Calculated properties

| formula | space group | theory | remark | E_form [eV/atom] |
|---|---|---|---|---|
| CsIrSe₂ | R3m | LAK | doubtful: it includes the strain energy of another functional's geometry | -0.71 |
| Sc2TeSe | P-6m2 | PET-OMAD-S (machine-learned potential) | - | -1.43 |
| Sr4TeSe3 | R-3m | r2SCAN+D4 | - | -2.28 |
| FeGa2 | Fddd | r2SCAN+rVV10 | - | 0.06 |
| WV₂C₃ | Amm2 | RPA@PBEsol | doubtful: it includes the strain energy of another functional's geometry | -0.11 |
| MoWIrNi | Fmmm | MACE-MPA-0 (machine-learned potential) | - | -0.13 |
| AlPSSe₃ | P1 | LDA | doubtful: it includes the strain energy of another functional's geometry | -0.41 |
| In₃PAsSb | C222 | HSE06 | - | -0.27 |